Computed values

atomic O on the stepped (211) facet of Rh, oxygen in the energetically favored site, area density 1.4 nm⁻² by rev-vdW-DF2 (remark: this method missed its lab check on pure metals) => E_ads(O) vs. H2O(g) − H2(g) (exothermic if < 0) -0.05 eV
one O2 molecule on free-standing graphene with a six-atom hole (one ring) by RPBE-D3(0) on r²SCAN+rVV10 geometries (remark: r2SCAN+rVV10 missed its lab check on the few such cases measured; the molecule can also react with the sheet) => E_ads (physisorption, negative = bound) -0.121 eV
one Ar atom on free-standing monolayer h-BN with a 16-atom hole (four rings, fused as in pyrene) whose 10 rim atoms each carry one H, the relaxed defect's faces differ, one named the top side by RPBE-D3(0) on r²SCAN+rVV10 geometries (remark: r2SCAN+rVV10 missed its lab check on the few such cases measured) => adsorption energy (in its physisorption well on the way in from above, negative if bound) -0.125 eV
P adsorbed on Pd(111), phosphorus in the energetically favored site, area density 1.7 nm⁻² by rev-vdW-DF2 (remark: this method missed its lab check on pure metals) => phosphorus adsorption energy ΔE_ads referenced to PH3(g) − 3/2 H2(g) (negative values are exothermic) -2.03 eV
atomic C on the Sc-terminated ScSi(010) surface, axes c < a < b, 1.7 C atoms/nm², most stable site by RPBE on rescaled rev-vdW-DF2 geometries (remark: the same calculation in rev-vdW-DF2 missed its lab check on pure metals) => Ead for CH4(g) → C(ad) + 2 H2(g) (Ead < 0 exothermic) 2.79 eV
clean InN(11-20) surface, reaction AlCH3(g) → AlCH3* (adsorption of a growth species), 1.40 nm² surface cell by HSE06-D3(BJ)//r²SCAN+rVV10 (remark: not checked against measurements) => energy of the adsorbed system relative to the separated surface and adsorbate -3.52 eV